First-principles data

compound, case, theory, remark, result
"loss of one H atom from adsorbed AlHF to the Ru(0001) surface, leaving AlF* and H*", -, RPBE//rev-vdW-DF2, -, activation barrier from the adsorbed reactant 0.05 eV
the reaction NH3* → NH2* + H* on Rh(111) precovered with 6.0 NH per nm², 1.01 nm² cell, optB88-vdW//rev-vdW-DF2, the same calculation in rev-vdW-DF2 missed its lab check on clean surfaces' barriers, "activation barrier from the adsorbed reactant 1.26 eV; reverse activation barrier from the separately adsorbed products 0.93 eV; energy of the transition state relative to the gas-phase reactant 0.56 eV; energy of the transition state less that on the clean surface, both relative to the gas 0.27 eV"